Calculated properties

rev-vdW-DF2 run on AbbA-BccB-CaaC-BccB-stacked 4-layer GaS, anion positions in capital letters, lowest atomic plane first (remark: not checked against measurements) finished: electrostatic potential offset of layer 2 relative to layer 1 (averaged over each layer's atoms, layers labelled from the bottom) = -8.5 mV, electrostatic potential offset of layer 3 relative to layer 2 (averaged over each layer's atoms, layers labelled from the bottom) = -17.1 mV, electrostatic potential offset of layer 4 relative to layer 3 (averaged over each layer's atoms, layers labelled from the bottom) = 8.4 mV